amorphous HfO2 with 6.7 OH per nm², N atom (in C4H12HfN2; bonded to 2 C and Hf) of the adsorbed product of the step O-H* + O-Hf(NMe2)3* → (O)2Hf(NMe2)2* + HNMe2 (earlier: Hf(NMe2)4 binds at O-H and loses NMe2 as HNMe2), coverage 0.84 per nm²
functional: PBEsol ΔSCF on r²SCAN+rVV10 geometries
remark: its lab check passed, but had no case like this; one small patch, and a learned potential made the glass; the product may have lower forms
N 1s binding energy (referenced to the vacuum level of the adsorbate-free surface, calibrated to one measured line): 402.21 eV

NH2/H-terminated AlN(10-10) (one NH2 on each top-layer Al, one H on each top-layer N), surface N atom (bonded to 2 H and Al, and to In of the adsorbate; accepting an H bond from N, donating 2 H bonds to N; 0.1 Å above the adsorbate-free surface's top heavy atom) beside intact adsorbed InMe3, adsorbate coverage of 1.08 per nm²
functional: PBEsol ΔSCF on r²SCAN+rVV10 geometries
remark: its lab check passed, but had no case like this
N 1s binding energy (referenced to the vacuum level of the adsorbate-free surface, calibrated to one measured line): 402.29 eV
N 1s core-level shift with respect to the substrate line: 1.35 eV

beta-Si3N4 (0001) (clean surface), surface N atom (bonded to H and 2 Si; 0.3 Å below the adsorbate-free surface's top heavy atom) beside reacted H2 (split into H (on N) and H (on Si)), adsorbate coverage of 0.67 per nm²
functional: HSE06 ΔSCF on r²SCAN+rVV10 geometries
remark: its lab check passed, but had no case like this; the surface is metastable, as it has a lower form; other products may be lower
N 1s binding energy (referenced to the vacuum level of the adsorbate-free surface, calibrated to one measured line): 404.33 eV
N 1s core-level shift with respect to the substrate line: 1.67 eV

α-cristobalite SiO2(101) with 4.9 single silanols per nm², N atom (in Cl2H2NV; bonded to 2 H and V; donating an H bond to O) of the adsorbed product of the step O-VCl3* + NH3 → O-VCl2(NH2)* + HCl (earlier: VCl4 binds at O-H and loses Cl as HCl), coverage 0.61 per nm²
functional: PBEsol ΔSCF on r²SCAN+rVV10 geometries
remark: its lab check passed, but had no case like this; the product may have lower forms
N 1s binding energy (referenced to the vacuum level of the adsorbate-free surface, calibrated to one measured line): 404.08 eV